1. orthorhombic HgMg3Se4 (100) (space group Pmn2_1), top layer MgHgSe2, then Mg2Se2 and, on the other side, top layer Mg2Se2, then MgHgSe2: r2SCAN+rVV10 averaged surface energy E_surf 0.51 J/m², isotropic part of the mean tensile surface stress 0.3 N/m
2. half-Heusler BiMgNi (100), top layer Ni, then MgBi and, on the other side, top layer MgBi, then Ni: DFT-r2SCAN averaged surface energy E_surf 1.09 J/m², isotropic part of the mean tensile surface stress 0.2 N/m
3. hexagonal Au2Ga2HfZr (10-10) (space group P-6m2), top layer half a plane of Au, then 2 Ga and, on the other side, top layer half a plane of Au, then HfZr: DFT-r2SCAN averaged surface energy E_surf 1.91 J/m², isotropic part of the mean tensile surface stress 2.8 N/m
4. orthorhombic Ge3Rh2RuSc3 (011) (space group Amm2), top layer half a plane of Ge, then Sc, Sc, Ge and Ru and, on the other side, top layer half a plane of Ge, then Rh: DFT-r2SCAN averaged surface energy E_surf 2.04 J/m², isotropic part of the mean tensile surface stress 1.4 N/m
5. hexagonal Ge3OY5 (0001) (space group P6_3/mcm), top layer Y2O, then Y3Ge3 and, on the other side, top layer Y3Ge3, then Y2O: DFT-r2SCAN averaged surface energy E_surf 1.26 J/m², isotropic part of the mean tensile surface stress 0.2 N/m
6. tetragonal MgSnTb (110) (space group I4/mmm), top layer Mg, then TbSn and, on the other side, top layer TbSn, then Mg: DFT-r2SCAN averaged surface energy E_surf 1.01 J/m², isotropic part of the mean tensile surface stress 0.6 N/m
7. Cu2Sb-type AsFeMn (110), top layer Fe, then MnAs and, on the other side, top layer MnAs, then Fe: DFT-r2SCAN averaged surface energy E_surf 1.17 J/m², isotropic part of the mean tensile surface stress 1.2 N/m
8. orthorhombic B4Hf3 (101) (space group Immm), top layer half a plane of B, then Hf and B and, on the other side, top layer half a plane of B, then Hf: DFT-r2SCAN averaged surface energy E_surf 3.29 J/m², isotropic part of the mean tensile surface stress 3.5 N/m
9. tetragonal BeCdP4Sn2 (121) (space group I-4), top layer Sn, then P and, on the other side, top layer P, then Sn: DFT-r2SCAN averaged surface energy E_surf 0.78 J/m², isotropic part of the mean tensile surface stress 0.4 N/m
10. pyrite CuTe2 (110), top layer Te, then CuTe and, on the other side, top layer CuTe, then Te: DFT-r2SCAN averaged surface energy E_surf 0.32 J/m², isotropic part of the mean tensile surface stress 0.3 N/m
11. Y2Zr3Zn2 (space group R3m), (01-12) surface, ending in Y over Zr: DFT-r2SCAN averaged surface energy E_surf 1.60 J/m², isotropic part of the mean tensile surface stress 1.8 N/m
12. Sc3Ti5N8 (space group R-3m), (0001) surface, ending in Sc3Ti over 4 N and, on the other side, ending in 4 N over 4 Ti: DFT-r2SCAN averaged surface energy E_surf 3.59 J/m², isotropic part of the mean tensile surface stress -2.1 N/m